| Crystal | Space group | Case | Functional | Remark | Result |
|---|---|---|---|---|---|
| alpha-quartz silica | - | As_Si–Hf_Si, defect charge of +1 | r2SCAN meta-GGA | - | Bader charge on a single Si atom at 4.7 Å from the defect centre 3.22 e |
| p(2×2) asymmetric-dimer reconstruction of clean Si(100) | - | surface Si atom (bonded to 3 Si, and to Al of the adsorbate; 0.1 Å below the adsorbate-free surface's top heavy atom; one of 2 alike) beside reacted AlHMe2 (split into CH4Al (on Si) and CH3 (on Si)), surface concentration Γ = 0.85 nm⁻² | r²SCAN on r²SCAN+rVV10 geometries | other products may be lower | Bader effective charge of silicon in the ground state -0.28 e; final-state Bader charge of Si, including the core-hole charge -1.36 e; range of initial-state Si 2p3/2 core-level shifts among like atoms (max − min) 0.10 eV |
| β-silicon nitride | P63/m | Sb_N, charge +2, on the N site with 3 Si at 1.73 Å, atom: Si with 3 N at 1.69 to 1.70 Å and 1 Sb at 2.36 Å, 2.4 Å from the defect | r2SCAN meta-GGA | - | ground-state partial charge on silicon from Bader analysis 2.91 e; change in Si Bader charge relative to the perfect crystal -0.17 e |
| 4H-silicon carbide | - | F_C–F_i, 4H, q = +2, C site (4 × Si at 1.89 Å) | r2SCAN meta-GGA | - | average Bader charge of 4 Si atoms 2.2 Å from the defect center 2.80 e; average Bader charge of 4 C atoms 3.0 Å from the defect center -2.71 e; Bader charge on a single Si atom at 3.1 Å from the defect centre 2.73 e; Bader charge on a single C atom at 3.1 Å from the defect centre -2.73 e; average Bader charge of 7 C atoms 3.2 Å from the defect center -2.73 e; Bader charge on a single Si atom at 3.7 Å from the defect centre 2.73 e |